Computed values

amorphous In-Zn oxide (In:Zn = 1:5), 60 Zn atoms, defect-free, quenched sample 5 / r2SCAN meta-GGA (remark: not checked against measurements; a learned potential made the glass) / mean initial-state Zn 1s binding-energy shift (of the 52 bonded to 4 O, relative to the mean of all) 0.03 eV / mean initial-state Zn 1s binding-energy shift (of the 8 bonded to 5 O, relative to the mean of all) -0.18 eV